| formula | space group | case | method | remark | result | measured |
|---|---|---|---|---|---|---|
| Sc2NiIn2Sn4 (100) | No. 65 | 4.2 Å film | PBEsol | - | surface energy per unit area 0.98 J/m^2 | - |
| Zn6S2TeSe3 | No. 1 | - | HSE06 | - | enthalpy of mixing ΔH_mix from the Cc end members Zn3SSe2 and Zn3STe2 8.385 meV per atom | - |
| Y5Bi4S | I4/m | - | MVS | - | calculated VBM–CBM gap 0.00 eV | - |
| ordered CdS0.125Se0.25Te0.625 | No. 25 | neutral cadmium monovacancy (V_Cd) (next to 2 Se and 2 Te), 32-atom cell | HLE17 | doubtful: the moment doesn't fit the electron count, so bands are partly filled on this k-mesh | total spin moment per cell 1.578 μ_B; maximum local spin moment 0.331 μ_B | - |
| ScGeTe (100) | No. 129 | 9.6 Å film | HSE06 | - | work function 4.59 eV | - |
| Pb3S2Se (010) | No. 15 | 19.0 Å film | GAM | doubtful: it includes the strain energy of another functional's geometry | surface energy per unit area 0.27 J/m^2 | - |
| LaGaAl3 (100) | No. 107 | 4.3 Å film | r2SCAN+rVV10+SOC | doubtful | density of electronic states g(E) within roughly 0.2 eV on either side of the Fermi level 0.619 states/eV per atom | - |
| VMo4Ir5 | P4/mmm | (110) surface, 7.7 Å film | r2SCAN | - | surface energy per unit area 3.33 J/m^2 | - |
| W3GaAl3Ge2 (001) | No. 5 | 20.0 Å film | optPBE-vdW | - | density of electronic states g(E) within roughly 0.2 eV on either side of the Fermi level 0.430 states/eV per atom | - |
| Pt5AlSn | No. 123 | neutral platinum self-interstitial (Pt_i), 28-atom cell, from the pure elements | HSE06 | doubtful: it includes the strain energy of another functional's geometry | defect formation enthalpy ΔHf 0.24 eV | - |
| RbHI2 | No. 140 | - | MACE-MPA-0 (machine-learned potential) | - | Hill shear modulus 5.33 GPa; Young's modulus (Voigt–Reuss–Hill average) 13.49 GPa; elastic constant C11 20.85 GPa; elastic constant C12 11.24 GPa; elastic constant C13 5.13 GPa; elastic constant C33 10.34 GPa | - |
| stannite Cu2HgGeTe4 (100) | - | 15.3 Å film | HSEsol+SOC | - | calculated VBM–CBM gap 0.22 eV | - |
| ordered AgAlS0.5Te1.5 | No. 5 | antimony substitutional on sulfur (Sb_S), 1 in 6 | r2SCAN | - | lattice parameter a 13.14 Å; lattice constant b 6.319 Å; c-axis length 6.178 Å; ⟨d⟩ from the doped site to its 4 NNs 2.674 Å; change in cell volume per atom 1.434 % | - |
| Fe3O4 | No. 227 | bromine substitutional on iron (Br_Fe) (4-fold site), 1 in 12 | r2SCAN | doubtful | substitution energy E_sub 4.79 eV | - |
| NaBaSr3Ta3O12 | No. 166 | - | r2SCAN | - | mean atomic volume 13.6 Å3/atom | - |
| orthorhombic ZnGeN2 | - | - | vdW-DF-cx | doubtful: it includes the strain energy of another functional's geometry | formation energy per atom -0.44 eV/atom | - |
| Rb4KH5 | R-3m | (11-20) surface, 8.3 Å film | HSE06 | - | VBM depth below vacuum 3.85 eV | - |
| Al2Si2O7 (010) | No. 14 | 4.7 Å film | MS0 | doubtful: it includes the strain energy of another functional's geometry | surface energy per unit area 0.93 J/m^2 | - |
| La2Ir2Al3 | No. 12 | - | HISS+SOC | - | mean atomic volume 20.8 Å3/atom | - |
| TiMnGa4 | P4/mmm | - | PBEsol | - | density of electronic states g(E) within roughly 0.4 eV on either side of the Fermi level 0.352 states/eV per atom | - |
| SrCa3Zr4O12 | Pm | - | DD-r2SCANH | - | median photon energy of the optical transitions 10.99 eV | - |
| ZrW2MoS8 | No. 8 | neutral interstitial lithium (Li_i), 24-atom cell | HSE03 | doubtful: the cells may differ in a second way, such as a distortion that only some of them made, so their differences needn't come from the stated change | density of electronic states g(E) within roughly 0.4 eV on either side of the Fermi level 0.143 states/eV per atom | - |
| CoAu2Zn5 | - | (100) film, about 8 Å thick (on the ordered crystal's own axes) | PBEsol | - | density of electronic states g(E) within roughly 0.2 eV on either side of the Fermi level 0.369 states/eV per atom | - |
| ordered In0.5Al1.5NAs (11-20) | No. 156 | 9.1 Å film | PBEsol | - | E_vac − E_CBM 4.63 eV | - |
| SiGeC2 | Cm | - | GFN1-xTB (tight binding) | - | mh* (harmonic average over directions) 0.863 mₑ | - |
| ordered Mg0.5Cd0.5S0.5Se0.5 (100) | No. 31 | 4.2 Å film | PET-OMAD-S+D3(BJ) (machine-learned potential) | - | surface energy per unit area 0.59 J/m^2 | - |
| Zr2WTiTe8 | No. 12 | 2D sheet, 1 layer | LDA | doubtful: it includes the strain energy of another functional's geometry | formation energy per atom -0.44 eV/atom | - |
| Fe2CoPtB2 (110) | No. 42 | 3.7 Å film | PBEsol | - | net magnetic moment μ 1.02 μB per atom | - |
| 6H-SiC | - | palladium substitutional on silicon (Pd_Si) (site 3 of 3), 1 in 24 | GFN1-xTB (tight binding) | - | calculated largest energy gap near the Fermi level 1.034 eV; calculated energy separation between the highest filled and lowest empty states 0.127 eV | undoped SiC (6H, P63mc): band gap 3.0 eV (300 K) |
| Au2Cu | I4/mmm | Ni substituting for Au, 1 in 18 | LDA | doubtful: the cells may differ in a second way, such as a distortion that only some of them made, so their differences needn't come from the stated change | density of electronic states g(E) within roughly 0.4 eV on either side of the Fermi level 0.314 states/eV per atom | - |
| Ti2Rh | No. 139 | silver substitutional on rhodium (Ag_Rh), 1 in 9 | HSE06 | - | density of electronic states g(E) within roughly 0.4 eV on either side of the Fermi level 0.397 states/eV per atom | - |
| D03 Fe3Ge (110) | - | 6.0 Å film | r2SCAN | - | calculated VBM–CBM gap 0.00 eV | - |